Calculated properties

## the gas-phase reaction BCl2(OEt) → BCl(OEt) + Cl
a collision-limit estimate on ωB97M-V//PBE0-D3(BJ) results
remark: not checked against measurements
log10 of an upper bound on the high-pressure rate constant in s⁻¹ (200 °C): -38.9
log10 of an upper bound on the high-pressure rate constant in s⁻¹ (300 °C): -29.0
log10 of an upper bound on the high-pressure rate constant in s⁻¹ (400 °C): -22.1

## aqueous cleavage of the Si-H bond of Si(OSiH3)3-H (a cluster model of silicon's native oxide) by acid hydrolysis with H3O⁺, 3 further explicit waters, etchant at 1 mol/L, associative path
ωB97M-V/C-PCM//B3LYP-D4 results
remark: this method missed its lab check; probably too high, as the hydronium must stay beside the bond
Gibbs energy of the reactant complex relative to the separated reactants (25 °C): 46.6 kJ/mol
Gibbs energy of the first transition state relative to the separated reactants (Si-O forms, 25 °C): 107.8 kJ/mol
Gibbs energy of the intermediate relative to the separated reactants (adduct, 25 °C): 107.1 kJ/mol
Gibbs energy of the second transition state relative to the separated reactants (Si-H breaks and 2 H transfers, 25 °C): 151.8 kJ/mol
Gibbs energy of the product complex relative to the separated reactants (25 °C): -34.5 kJ/mol

## Si3Ge (P-4m2) with Al on 3.12% of the Ge sites (3.8×10²⁰ cm⁻³), ordered alloy, periodic array of neutral dopants, at the undoped r2SCAN lattice, no spin-orbit coupling
TASK on r²SCAN geometries results
remark: not checked against measurements
Fermi level below the valence band edge (undoped host with as many holes in rigid bands): 0.209 eV
density of states at the Fermi level (undoped host with as many holes in rigid bands): 3e+21 per eV per cm³

## the gas-phase dissociative ionization e⁻ + MgEt(OH) → MgEt⁺ + OH + 2 e⁻
B2GP-PLYP-D3(BJ)//ωB97X-D3(BJ) results
remark: not checked against measurements
thermochemical threshold energy at 0 K: 11.08 eV

## orthorhombic Si2N2O (space group Cmc21, orthorhombic), defect pair of an interstitial hydrogen atom and antisite nitrogen on the oxygen sublattice, charge -1, spin 1/2, about Cs symmetry, nucleus: N with 3 Si at 1.70 to 1.77 Å, 1.77 Å from the atom with the most spin, mean of 2 alike
PBEsol on HSE06 geometries results
remark: this charge is never the stable one
isotropic ¹⁴N hyperfine coupling a: 23.0 MHz
axial ¹⁴N hyperfine coupling b (A∥ = a + 2b): 1.05 MHz
quadrupole coupling eQVzz/h of ¹⁴N: -2.13 MHz
net spin on the atom (in its Voronoi cell): 0.048 electrons

## gas-phase reaction Ti(OMe)4(NMe3) → Ti(OMe)4 + NMe3
a collision-limit estimate on r²SCAN-D4//PBE0-D3(BJ) results
remark: not checked against measurements
log10 of an upper bound on the high-pressure rate constant in s⁻¹ (200 °C): 12.8

## proton-transfer transition state of the gas-phase ligand exchange MoCl4 + (CH3)3CNH2 → Mo((CH3)3CNH)Cl3 + HCl, triplet path
ωB97X-D3(BJ) results
magnitude of the imaginary frequency: 311 cm-1
total Hirshfeld charge on the first reactant's atoms: -0.09 e
net spin population on the first reactant's atoms: 1.90

## polar orthorhombic (Pca21) Hf0.5Zr0.5O2 with N on 1.56% of the anion sites and F on 1.56% of the anion sites, stress-free, one quasi-random Hf16Zr16O62NF cell, single domain, axis 1 the long one and 3 along the polarization as counted from fluorite
r²SCAN results
remark: not checked against measurements
elastic constant C11: 374 GPa
elastic constant C22: 401 GPa
elastic constant C33: 399 GPa
elastic constant C23: 131 GPa
elastic constant C13: 108 GPa
elastic constant C12: 142 GPa